First-principles data

[PET-OMat-S (machine-learned potential)] CoCaC in P4/nmm: volume = 15.8 Å³/atom
[hybrid DFT (HSE06)] CuCrTe2 in Cm (remark: not the ground state): net moment = 0.00 μB/atom
[optB86b-vdW] Al2CoIr2 in I4/mmm: theoretical band gap = 0.00 eV
[DFT (r2SCAN)] In4ZnP4S in R3m: theoretical band gap = 0.99 eV
[DFT (PBEsol)] GaIr2Ti in Fm-3m: volume = 14.2 Å³/atom
[DFT (PBEsol)] Ti5Zn2Al in I4/mmm: density of states within about 0.2 eV of the Fermi level = 1.035 states/eV per atom, shear modulus (Hill average) = 58.23 GPa, Young's modulus (Hill average) = 150.4 GPa, elastic constant C11 = 174.6 GPa, elastic constant C12 = 83.45 GPa, elastic constant C13 = 101.1 GPa
[MACE-MPA-0 (machine-learned potential)] CO2 in Fm-3m, at 6 gigapascals (remark: doubtful: it includes the strain energy of another functional's geometry): enthalpy relative to the Cmce structure = 2770 meV/atom
[DFT (PBEsol)] KCsAs3 in Fmmm (remark: without LO-TO splitting): top optical phonon = 283 cm-1
[hybrid DFT (HSE06)] TiCaN2 in P3m1: theoretical smallest direct gap = 3.204 eV, hole mass (harmonic mean over directions) = 0.659 m_e
[MACE-MPA-0 (machine-learned potential)] Ni6SiGe in R-3m, uniaxially strained by +0.5% along [0001]: energy relative to the unstrained cell = 0.246 meV/atom, uniaxial stress, positive in tension = 1.419 GPa
[DFT (r2SCAN)] GaInSc2O6 in R3: lattice constant a = 5.301 Å, lattice constant c = 14.20 Å, density = 5.339 g/cm³, mean distance to the nearest neighbour = 2.028 Å, shortest distance from Sc to its first shell of neighbours = 2.057 Å, longest distance from Sc to its first shell of neighbours = 2.195 Å
[hybrid DFT (HSE06)] SnNbHf2 in Cmcm: density of states within about 0.2 eV of the Fermi level = 0.608 states/eV per atom
[DFT (r2SCAN)] ZrHf3Sb2As2 in P-3m1, P-3m1 chemical order, 20% hetero-pairs: density = 9.715 g/cm³, mean distance to the nearest neighbour = 2.727 Å, lattice constant a = 3.907 Å, lattice constant c = 26.38 Å
[HSEsol] GaNi2Fe in P4/mmm, at 5 gigapascals: theoretical band gap = 0.00 eV
[DFT (r2SCAN)] L12-ordered PtFe3, +1% equibiaxial strain in (111), other strain components zero: mean distance to the nearest neighbour = 2.655 Å, shortest distance from Fe to its first shell of neighbours = 2.655 Å, longest distance from Fe to its first shell of neighbours = 2.673 Å
[DFT (r2SCAN)] Li2Sn2Se3 in C2/m: shear modulus (Hill average) = 17.13 GPa, Young's modulus (Hill average) = 41.04 GPa, Poisson's ratio (Hill average) = 0.198, longitudinal speed of sound in a polycrystal = 3.119 km/s, transverse speed of sound in a polycrystal = 1.914 km/s
[PET-OMAD-S (machine-learned potential)] Ag3Cd in Pm-3m, on the lattice of Ag3In: shear modulus (Hill average) = 31.20 GPa, Young's modulus (Hill average) = 83.56 GPa, elastic constant C11 = 116.2 GPa, elastic constant C12 = 71.69 GPa, elastic constant C44 = 39.13 GPa, Poisson's ratio (Hill average) = 0.339
[optB86b-vdW] Fe6GaCd in P4/mmm, on the lattice of Fe6GaIn: net moment = 1.81 μB/atom
[DFT (r2SCAN)] Bi3Cu2Ag4Au3 in P3m1: volume = 20.8 Å³/atom
[r2SCAN+D3(BJ)] Sn2Cu2YCa in P-3m1: volume = 21.9 Å³/atom
[WC] HfSn2TiS8 in C2/m, +3.6% biaxial strain in the (001) plane: volume = 23.3 Å³/atom
[PET-MAD-S 1.6 (machine-learned potential)] Zn3SeTe2 in Cc (remark: without LO-TO splitting): top optical phonon = 207 cm-1
[r2SCAN+D3(BJ)] W2SnS8 in P-3m1: energy of formation = -0.23 eV/atom
[MACE-MPA-0 (machine-learned potential)] Sc4SbTe3 in P2/c: transverse speed of sound in a polycrystal = 2.333 km/s, elastic Debye temperature = 262.1 K